Computed values

Crystal	Case	Functional	Remark	Result
amorphous SiO2 with 4.1 OH per nm²	reaction (O)2Al(OiPr)* + H2O → (O)2Al(OH)* + iPrOH (co-reactant's ligand exchange; following O-H* + AlMe2(OiPr) → O-AlMe(OiPr)* + CH4 and then O-H* + O-AlMe(OiPr)* → (O)2Al(OiPr)* + CH4; the grafted Al is bonded to two O, one OH and one Si of the surface), 1.45 nm² cell	rev-vdW-DF2//r2SCAN+rVV10	r2SCAN+rVV10 missed its lab check on barriers; one patch of a glass that a learned potential made	activation energy from the adsorbed state 0.34 eV; ETS relative to the separated reactants -0.85 eV; backward activation energy from the adsorbed product complex 0.60 eV; overall barrier height including desorption, max(Ej − Ei) over all states i and later states j 1.71 eV
Ge(001)-(2×1), bare except at the reaction site	reaction C3H7* → H* + C3H6(g) (β-hydride elimination; the group's β H atom goes to a surface Ge atom that is two bonds from its site) at the two atoms of one dimer (Ge-C3H7 and Ge-H), 2.56 nm² cell	RPBE//r2SCAN+rVV10	not checked against measurements	Ea 1.57 eV; backward barrier from the adsorbed products 0.44 eV; energetic span δE, max(Ej − Ei) with state j after state i, desorption included 1.57 eV
Si(100)-(2×1), with one I on each dimer atom	etch step (*Si)2(*SiI)SiI + HF(g) → (*Si)2(*SiI)SiF + HI(g) (HF replacing I), 1.18 nm² cell	HSE06-D3(BJ)//r2SCAN+rVV10	r2SCAN+rVV10 missed its lab check on barriers; includes the strain of a crowded layer	activation energy from the adsorbed state 1.41 eV; barrier height relative to the separated reactants 1.20 eV; backward barrier from the surface-bound products 1.57 eV
NH₂/NH-terminated β-Si₃N₄(101̄0) (4.5 NH₂/nm², 4.5 NH/nm²)	etch step (*N)2SiF2 + HF(g) → (*N)SiF3 + *NH (HF breaking the Si-N back bond; once the site has reacted with 1 HF), 1.32 nm² cell	RPBE//r2SCAN+rVV10	r2SCAN+rVV10 missed its lab check on barriers	activation energy from the adsorbed state 1.83 eV; barrier height relative to the separated reactants 1.27 eV; reverse barrier 1.91 eV